With r²SCAN, we obtain for an O vacancy with added H near the interface of amorphous La2O3 on amorphous SiO2 (3.1 Å into the amorphous La2O3 from interface 1) (remark: one site in one model; the glass itself may hold the carrier; a lower electronic state wasn't relaxed; the same calculation in HSE06 missed its lab check) a transition level above valence band of amorphous La2O3 (0/-1) of 3.61 eV.

Calculations on near-interface oxygen vacancy in a-La<sub>2</sub>O<sub>3</sub>/a-HfO<sub>2</sub> (at a depth of 2.2 Å in amorphous HfO<sub>2</sub> from interface 2, 4-fold coordinated by Hf) with HISS (remark: one site in one model; the glass itself may hold the carrier; the same calculation in HSE06 missed its lab check) yield a transition level above valence band of amorphous La2O3 (0/-2) of 4.64 eV.